First-principles data

SevenNet-l3i5 (machine-learned potential) run on GdY2Fe9 in R3m finished: G_Hill = 29.65 GPa, E_Hill = 80.95 GPa, frequency of the highest optical mode at Γ in the computed cell = 286.4 cm-1, polycrystalline Poisson's ratio ν (Hill average) = 0.365, speed of sound (longitudinal, polycrystalline) = 4.306 km s⁻¹, shear sound speed (polycrystalline) = 1.986 km s⁻¹
PBE+D3(BJ) run on TaWS2Se2 in P-6m2 finished: G_Hill = 38.36 GPa, E_Hill = 94.59 GPa, stiffness matrix element C11 = 201.0 GPa, stiffness matrix element C12 = 48.61 GPa, stiffness matrix element C13 = 10.93 GPa, stiffness matrix element C33 = 70.10 GPa
DFT-LDA run on W2S5O in I4/mmm finished: G_Hill = 47.16 GPa, E_Hill = 126.4 GPa, frequency of the highest optical mode at Γ in the computed cell = 685.8 cm-1, polycrystalline Poisson's ratio ν (Hill average) = 0.340
PET-OMat-S (machine-learned potential) run on Ni2CuIn in P-6m2 finished: G_Hill = 41.45 GPa, E_Hill = 111.1 GPa, stiffness matrix element C11 = 175.1 GPa, stiffness matrix element C12 = 99.34 GPa, stiffness matrix element C13 = 70.10 GPa, stiffness matrix element C33 = 216.6 GPa